SevenNet-0 (machine-learned potential) predicts that HfZrPt2Pd4 (P4/mmm) has an E$_{form}$ of -0.93 eV per atom.
OFR2 gives cubic FeSi (Pm$\bar{3}$m) an E$_{form}$ of -0.44 eV per atom. When FeSi (P213) is measured, the formation enthalpy is -80.3 kJ/mol (298 K).
PBE+U predicts that orthorhombic Ca$_{3}$EuNi$_{4}$Ge$_{3}$ (Cmcm) has an E$_{form}$ of -0.50 eV per atom.
GGA-PBEsol gives tetragonal W$_{2}$N (P4$_{2}$/mnm) an E$_{form}$ of -0.09 eV per atom. Experimentally, W2N (Fm-3m) has a formation enthalpy of -17 kcal/mol (298 K).
r2SCAN-L gives trigonal PbHgSe$_{2}$ (P3m1) an E$_{form}$ of -0.39 eV per atom.
HSE06 hybrid DFT gives trigonal Mg$_{3}$SeTe$_{2}$ (P$\bar{3}$m1) (remark: doubtful: it includes the strain energy of another functional's geometry) an E$_{form}$ of -1.08 eV per atom.
HSE06 hybrid DFT gives orthorhombic Ta$_{6}$W$_{5}$Nb (Immm) an E$_{form}$ of -0.07 eV per atom.
rVV10 gives HfMo2S8 (P-3m1) an E$_{form}$ of -0.64 eV per atom.
r2SCAN meta-GGA gives monoclinic Cu$_{2}$ZnGeSTe$_{3}$ (Cm) an E$_{form}$ of -0.29 eV per atom.
r2SCAN meta-GGA predicts that BaCdAg2Te2F2 (P4mm) has an E$_{form}$ of -1.55 eV per atom.
r2SCAN meta-GGA gives UPSe (P4/nmm) an E$_{form}$ of -1.31 eV per atom.
r2SCAN meta-GGA predicts that trigonal Fe$_{2}$In (P$\bar{3}$m1) has an E$_{form}$ of 0.15 eV per atom.
PET-OMat-S (machine-learned potential) predicts that tetragonal Sc$_{2}$FeIn (P4/mmm) has an E$_{form}$ of -0.31 eV per atom.
RPA@r2SCAN gives rhombohedral SrAu$_{3}$ (R$\bar{3}$m) an E$_{form}$ of -0.48 eV per atom.
OFR2 gives trigonal SrSbAsO$_{6}$ (P$\bar{3}$1m) an E$_{form}$ of -1.86 eV per atom.
DFT-LDA gives rhombohedral Cu$_{3}$S$_{2}$Se (R3m) an E$_{form}$ of -0.22 eV per atom.